Formula	Symmetry	System	Method	Remark	⟨τ_ph-def⁻¹⟩ at 2 THz (IFC perturbation only) [ns⁻¹]	⟨τ_ph-def⁻¹⟩ at 3 THz (IFC perturbation only) [ns⁻¹]	⟨τ_ph-def⁻¹⟩ at 4 THz (IFC perturbation only) [ns⁻¹]	⟨τ_ph-def⁻¹⟩ at 6 THz (IFC perturbation only) [ns⁻¹]	⟨τ_ph-def⁻¹⟩ at 8 THz (IFC perturbation only) [ns⁻¹]	⟨τ_ph-def⁻¹⟩ at 12 THz (IFC perturbation only) [ns⁻¹]
3C-SiC	F-43m, no. 216	As(i), charge +1, 2 unpaired electrons, no free-carrier scattering, 1e20 defects/cm³	r²SCAN + T-matrix and Boltzmann transport	this method missed its lab check on dopants that give free carriers; the defect's scattering is probably a little low; leaves out scattering by the defect's spin or reorientation	0.97	7.6	66	180	190	120